amorphous Sn45In32Ga23 oxide was studied in r2SCAN+rVV10 (remark: a learned potential made the glass), where its harmonic heat capacity at 500 K equals 0.455 J/(g K) and its harmonic heat capacity at 600 K equals 0.469 J/(g K). non-crystalline SiO2-ZrO2 (molar ratio 78:22) was studied in r2SCAN+rVV10 (remark: a learned potential made the glass; this method failed its lab check; its conductivities tend to be low), where its thermal conductivity (Allen-Feldman, 600 K) equals 0.902 W/m·K. Within r2SCAN+rVV10, non-crystalline SiO2–La2O3–SrO (67.9 mol% SiO2, 21.2 mol% La2O3, 10.9 mol% SrO) (remark: a learned potential made the glass) is found to have a Cahill–Pohl κ_min at 300 K of 0.85 W/m·K, a high-temperature limit of the Cahill-Pohl minimum thermal conductivity of 0.94 W/m·K, a compressional wave velocity of 4.86 km/s and a S-wave velocity of 2.53 km/s. amorphous Hf61Ba39 oxide was studied in r2SCAN+rVV10 (remark: a learned potential made the glass), where its specific mass equals 7.39 g/cm^3.